{"compound": "Mo3Co2Ni", "space_group": "P-6m2", "method": "WC", "total magnetic moment per atom [Bohr magnetons per atom]": 0.14}
{"compound": "Y2VPt3", "space_group": "R-3m", "method": "DFT-HSE06", "total magnetic moment per atom [Bohr magnetons per atom]": 0.50}
{"compound": "FeMnNi", "space_group": "I4mm", "method": "DFT-PBEsol", "remark": "doubtful", "total magnetic moment per atom [Bohr magnetons per atom]": 0.19}
{"compound": "Ru2Co", "space_group": "P63/mmc", "system": "in the unit cell of Fe2Co", "method": "DFT-r2SCAN", "total magnetic moment per atom [Bohr magnetons per atom]": 0.63}
{"compound": "CrGa2Se4", "space_group": "P-3m1", "method": "TM", "total magnetic moment per atom [Bohr magnetons per atom]": 0.54}
{"compound": "spinel MgV2O4", "space_group": "Fd-3m", "system": "+1.6% uniaxial strain along [001]", "method": "PBEsol+SOC", "remark": "not the ground state", "total magnetic moment per atom [Bohr magnetons per atom]": 0.55}
{"compound": "Y2Mn4SnSi3", "space_group": "Amm2", "method": "DFT-r2SCAN", "total magnetic moment per atom [Bohr magnetons per atom]": 0.93}
{"compound": "Ba2SrNiO4", "space_group": "C2/c", "method": "PBEsol+SOC", "total magnetic moment per atom [Bohr magnetons per atom]": 0.25}
{"compound": "Zr2MnFeRu4", "space_group": "I4/mmm", "method": "DFT-r2SCAN", "total magnetic moment per atom [Bohr magnetons per atom]": 0.96}
{"compound": "Co4Ga3Ge", "space_group": "P4/mmm", "system": "+1% uniaxial strain along [110]", "method": "HSE12s", "total magnetic moment per atom [Bohr magnetons per atom]": 0.96}
{"compound": "BaVNiP2", "space_group": "I-4m2", "system": "-0.8% biaxial strain parallel to (110)", "method": "DFT-r2SCAN", "total magnetic moment per atom [Bohr magnetons per atom]": 0.21}
{"compound": "Zr2CoIr3In2", "space_group": "C222", "system": "+3% biaxial strain parallel to (010)", "method": "DFT-HSE06", "total magnetic moment per atom [Bohr magnetons per atom]": 0.17}
{"compound": "Sr2Ag2NiO2Se2", "space_group": "I4/mmm", "method": "DFT-PBEsol", "total magnetic moment per atom [Bohr magnetons per atom]": 0.08}
{"compound": "Cs2KCuF6", "space_group": "Fm-3m", "method": "PBEsol+SOC", "total magnetic moment per atom [Bohr magnetons per atom]": 0.20}
{"compound": "TiV2MoO6", "space_group": "R3", "method": "r²SCAN+rVV10", "remark": "doubtful", "total magnetic moment per atom [Bohr magnetons per atom]": 0.20}
{"compound": "Co2GaBiO6", "space_group": "R3", "method": "DFT-PBEsol", "remark": "not the ground state", "total magnetic moment per atom [Bohr magnetons per atom]": 0.34}
{"compound": "SrRuTeO6", "space_group": "P312", "system": "-0.8% [0001] uniaxial strain", "method": "BEEF-vdW", "total magnetic moment per atom [Bohr magnetons per atom]": 0.22}
{"compound": "full-Heusler MnCo2Sn", "system": "[110]–[001] shear strain: +3.38%", "lab value": "unstrained MnCo2Sn (Fm-3m): saturation moment per atom 1.27 μB", "method": "DFT (LDA)", "total magnetic moment per atom [Bohr magnetons per atom]": 1.25}
{"compound": "NiNb2O6", "space_group": "C2/m", "method": "LC-ωPBE", "total magnetic moment per atom [Bohr magnetons per atom]": 0.22}
{"compound": "MoAlO4", "space_group": "Cmmm", "system": "on the lattice of MoInO4", "method": "DFT-PBEsol", "total magnetic moment per atom [Bohr magnetons per atom]": 0.17}
{"compound": "Rb2MnCl4", "space_group": "I4/mmm", "method": "DFT-PBEsol", "total magnetic moment per atom [Bohr magnetons per atom]": 0.00}
{"compound": "FePd2Cu", "space_group": "Fmmm", "method": "optB86b-vdW", "total magnetic moment per atom [Bohr magnetons per atom]": 0.94}
{"compound": "AuO2F6", "space_group": "P-1", "system": "under 1 GPa", "method": "HSE12s", "total magnetic moment per atom [Bohr magnetons per atom]": 0.11}
{"compound": "rhombohedral BiFeO3", "lab value": "BiFeO3 (perovskite): saturation moment per atom 0.01 μB (in a saturating field, 5 K, weak ferromagnetism of canted antiferromagnet, epitaxial film, SQUID magnetometry)", "method": "PBEsol+U", "total magnetic moment per atom [Bohr magnetons per atom]": 0.00}